Calculated properties

gadolinium aluminum garnet (GdAG) was studied in PBEsol, at the ground state's structure, where its estimated depth of the Ce³⁺ 5d level below the conduction band edge equals 0.58 eV.
Ba6Y2Ga4O15 (space group P2/c) was studied in r2SCAN+U, at the ground state's structure, where its estimated depth of the Ce³⁺ 5d level below the conduction band edge equals -0.12 eV.
Tl3GdI6 (space group C2, no. 5) was studied in r2SCAN+U, at the ground state's structure, where its estimated depth of the Ce³⁺ 5d level below the conduction band edge equals 0.71 eV.
BaGdCl5 (space group C2/c) was studied in r2SCAN+U, at the ground state's structure, where its estimated depth of the Ce³⁺ 5d level below the conduction band edge equals 0.71 eV.
Within PBEsol, at the ground state's structure, SrAl2SiO3N2 (space group P212121, no. 19) is found to have an estimated depth of the Ce³⁺ 5d level below the conduction band edge of 0.34 eV.
Within r2SCAN+U, at the ground state's structure, LiLuCl4 (space group P2/c) is found to have an estimated depth of the Ce³⁺ 5d level below the conduction band edge of 1.47 eV.
Within r2SCAN+U, at the ground state's structure, LuAM (LuAM) is found to have an estimated depth of the Ce³⁺ 5d level below the conduction band edge of 0.12 eV.
Lu2ZrO5 (space group Cmcm, no. 63) was studied in r2SCAN+U, at the ground state's structure, where its estimated depth of the Ce³⁺ 5d level below the conduction band edge equals 0.12 eV.